{"formula": "monoclinic BaMnCl6", "sg": "C2/c, #15", "xc": "r2SCAN+U+rVV10", "mean spins with what they induce (Mn) [μB]": 3}
{"formula": "NaCu3Ru4O12", "sg": "Im-3", "xc": "r2SCAN", "mean spins with what they induce (Cu) [μB]": 0.51, "mean spins with what they induce (Ru) [μB]": 1.88}